{"formula": "V5RuGe2", "sg": "P-4m2", "case": "Cu substituting for Ru, 1 in 4", "xc": "OFR2", "N(E) within ~0.4 eV of E_F [states/eV per atom]": 0.693}
{"formula": "WPtAl", "sg": "#119", "case": "substitutional Cd impurity at the Al site (next to 6 Pt and 6 W), 1/8 substitution", "xc": "DFT-r2SCAN", "N(E) within ~0.4 eV of E_F [states/eV per atom]": 0.465}
{"formula": "Ta4WSe10", "case": "two-dimensional crystal", "xc": "DFT-PBEsol", "N(E) within ~0.4 eV of E_F [states/eV per atom]": 0.492}
{"formula": "Na2SrSnCl6", "sg": "#146", "case": "substitutional Zn impurity at the Na site (site 1 of 2), 1/8 substitution", "xc": "DFT-r2SCAN", "length of lattice vector a [angstrom]": 7.249, "length of lattice vector c [angstrom]": 18.78, "mean distance between the dopant and its 6 nearest neighbours [angstrom]": 2.846, "relative change in mean atomic volume [%]": 0.895}
{"formula": "Hf2Zr2NbN5", "sg": "#107", "case": "substitutional C impurity at the N site (next to 4 Hf and 2 Zr), 1/25 substitution", "xc": "DFT-r2SCAN", "remark": "doubtful: two programs disagree under PBEsol", "energy of substitution [eV]": 1.29}
{"formula": "La2NiGa6 (1 1 0) surface", "sg": "#225", "case": "9.4 Å thick", "xc": "SOGGA", "workfunction [eV]": 3.87}
{"formula": "LaY3O6", "sg": "R3", "case": "neutral La vacancy, 70-atom cell, from the pure elements", "xc": "SevenNet-0 (machine-learned potential)", "formation energy E_f [eV]": 10.35}
{"formula": "BaSrSi", "sg": "#216", "xc": "r2SCAN+SOC", "remark": "doubtful: it includes the strain energy of another functional's geometry", "heat of formation [eV/atom]": -0.43}
{"formula": "Zn3Hg2Se2Te3", "sg": "#44", "xc": "DFT-PBEsol", "mixing energy relative to Zn5Se2Te3 and Hg5Se2Te3 in the Imm2 structure [meV/atom]": 8.973}
{"formula": "La4AsPTe2", "sg": "Pmm2", "xc": "DFT-HSE06", "longitudinal sound velocity v_l (polycrystalline) [km s⁻¹]": 4.299, "polycrystalline shear wave velocity [km s⁻¹]": 2.442, "θ_D from the mean sound velocity [K]": 257.0}
{"formula": "Sc2ZrPd3 (1 1 0) surface", "sg": "#123", "case": "9.1 Å thick", "xc": "optB88-vdW", "calculated band-gap energy [eV]": 0.00}
{"formula": "MgZn2Te3 (1 0 0) surface", "sg": "#119", "case": "8.7 Å thick", "xc": "DFT-HSE06", "electron affinity (EA) [eV]": 3.14}
{"formula": "Ag4Ga4TeSSe6", "sg": "#1", "xc": "PET-OMat-S (machine-learned potential)", "V/N [Å³ per atom]": 26.6}
{"formula": "Ti4CoGe3 (1 0 1) surface", "sg": "#140", "case": "8.8 Å thick", "xc": "DFT-HSE06", "N(E) within ~0.2 eV of E_F [states/eV per atom]": 0.510}
{"formula": "Sc8CAs3S3", "sg": "R-3m", "case": "P substituting for As, 1 in 6", "xc": "vdW-DF2", "remark": "doubtful: it includes the strain energy of another functional's geometry", "energy of substitution [eV]": -0.62}
{"formula": "FeCo3Si4", "sg": "#146", "case": "neutral vacant Fe site, 32 atoms per supercell", "xc": "HISS", "remark": "doubtful", "net spin magnetisation per cell [Bohr magnetons]": 10}
{"formula": "Sr2HfPbO6 (0 1 0) surface", "sg": "#14", "case": "5.9 Å thick", "xc": "DFT-HSE06", "E_surf [J m-2]": 1.00}
{"formula": "LaZnHfAs3", "sg": "P21/m", "case": "neutral As vacancy (next to 2 Hf, 3 La and 1 Zn), 24-atom cell", "xc": "r2SCAN+rVV10", "N(E) within ~0.4 eV of E_F [states/eV per atom]": 0.170}
{"formula": "Cd2ZnHg5S2Te6", "sg": "Cm", "xc": "DFT-HSE06", "calculated band-gap energy [eV]": 0.44}
{"formula": "Ti4CuPt3Al8", "sg": "#139", "xc": "MACE-MPA-0 (machine-learned potential)", "Hill-averaged shear modulus G_H [GPa]": 65.32, "aggregate Young's modulus Y (VRH) [GPa]": 170.6, "maximum phonon frequency at Γ (simulation cell) [cm⁻¹]": 302.6, "mixing energy relative to TiCuAl2 and TiPtAl2 in the P4/mmm structure [meV/atom]": -15.91, "ν_VRH": 0.306, "longitudinal sound velocity v_l (polycrystalline) [km s⁻¹]": 5.677}
{"formula": "Ru2RhNi2Al5", "sg": "P4mm", "case": "(110) surface, 4.2 Å film", "xc": "DFT-HSE06", "workfunction [eV]": 4.84}
{"formula": "CdZn2SSe2", "sg": "#8", "xc": "DFT-PBEsol", "bulk modulus [GPa]": 64}
{"formula": "LiMgH3", "sg": "#148", "case": "substitutional Co impurity at the Li site, 1/8 substitution", "xc": "PBEsol+SOC", "calculated largest gap near E_F [eV]": 1.384, "calculated occupied-unoccupied gap [eV]": 1.384}
{"formula": "YRu4Sn6", "sg": "I-42m", "case": "In substituting for Sn (site 1 of 2), 1 in 18", "xc": "DFT-r2SCAN", "length of lattice vector a [angstrom]": 6.880, "length of lattice vector c [angstrom]": 9.776, "mean distance between the dopant and its 4 nearest neighbours [angstrom]": 2.687, "relative change in mean atomic volume [%]": 0.155}